Computed values

Compound	Case	Theory	Remark	Mean length of the stretching bonds [Å]
α-cristobalite SiO$_{2}$(101) slab bearing 4.9 single silanols (≡Si-OH) per square nanometer of surface	band of the O-H stretch of OH bonded to Si (one mode per cell) at the reacting site before the step Y-O-H* + HfCl4 → Y-O-HfCl3* + HCl (earlier: YCp3 binds at O-H and loses Cp as CpH, then H2O replaces the grafted group's Cp with OH, releasing CpH (twice)), slab model with a cell area of 1.6 nm²	PBEsol	one OH had gained or lost an atom beforehand, which the equation doesn't show	0.976